Computed values

We ran transition-state theory on optB88-vdW//r2SCAN+rVV10 on the reaction MoCl5 → MoCl4* + Cl* at a full inhibitor layer of 1-hexyne (bound by BuCCH → C6H9* + ½ H2; 5.6 per nm²) on clean TiN(100) (10 Pa gas pressure, 1.78 nm² cell) (remark: not checked against measurements; from a constrained structure, not a true saddle; the adsorbed precursor is ionized, so this holds only at about one per cell; the inhibitors move aside, over an unknown barrier; the rate leaves out the wait in a deeper state, so may be far too fast; the top may be a constrained point on the way into the layer; with estimated vibrations) and found that its Arrhenius activation energy referenced to the adsorbed state at 400 °C is 1.16 eV and its log10 of the first-order rate constant for reaction of the adsorbed species, in s⁻¹, at 400 °C is 3.5.
We ran transition-state theory on r2SCAN+rVV10 on the reaction OH* + toluidine → C7H8N* + H2O (toluidine = p-toluidine) on methylated amorphous SiO2 with 2.8 Si-CH3/nm² and 1.4 OH/nm² (model of SiOCH) (10 Pa gas pressure, 1.45 nm² cell) (remark: this method missed its lab check on sticking probabilities; one patch of a glass that a learned potential made; the slab may have a lower form) and found that its Arrhenius activation energy referenced to the adsorbed state at 250 °C is 1.83 eV, its log10(A / s⁻¹) for the reaction from the adsorbed state at 250 °C is 12.0, its log10 of the first-order rate constant for reaction of the adsorbed species, in s⁻¹, at 250 °C is -5.6, its log10 of the rate constant of the reverse reaction in s⁻¹ at 250 °C is 0.9 and its decadic logarithm of the reaction probability per incident molecule at 250 °C is -15.1.
We ran transition-state theory on r2SCAN+rVV10 on the reaction Mo(CO)6 → Mo(CO)5* + CO at a full inhibitor layer of trichloro(propyl)silane (bound by Si(nPr)Cl3 + H* → SiC3H7Cl2* + HCl; 2.6 per nm²), less one molecule per cell, on amorphous Si3N4 with 4.3 NH2 and 4.3 NH per nm² (1.16 nm² cell, gas at 10 Pa) (remark: not checked against measurements; its edge-sharing tetrahedra may be unusually reactive; one patch of a glass that a learned potential made; the slab has a lower form; with estimated vibrations) and found that its Arrhenius activation energy referenced to the adsorbed state at 250 °C is 1.86 eV, its log10(A / s⁻¹) for the reaction from the adsorbed state at 250 °C is 12.2, its log10 of the first-order rate constant for reaction of the adsorbed species, in s⁻¹, at 250 °C is -5.6, its log10 of the rate constant of the reverse reaction in s⁻¹ at 250 °C is 6.7 and its decadic logarithm of the reaction probability per incident molecule at 250 °C is -18.1.
We ran transition-state theory on ωB97M-V//r2SCAN+rVV10 on the reaction O-H* + SiMe3(NMe2) → O-SiMe3* + HNMe2 (SiMe3(NMe2) = (dimethylamino)trimethylsilane) on m-ZrO2(-111) hydroxylated with 4.5 bridging OH nm⁻² (10 Pa gas pressure, 1.33 nm² cell) (remark: r2SCAN+rVV10 missed its lab check on sticking probabilities; includes a rearrangement of the surface) and found that its Arrhenius activation energy referenced to the adsorbed state at 250 °C is 0.91 eV and its log10 of the first-order rate constant for reaction of the adsorbed species, in s⁻¹, at 250 °C is 3.4.